EuGa2S2Se2 in Pm; PET-OMat-S (machine-learned potential); bulk modulus 32 GPa
rock-salt HgTe in Fm-3m; PET-OMat-S (machine-learned potential); bulk modulus 51 GPa; vs measured: HgTe (zincblende, F-43m): bulk modulus 42.3 GPa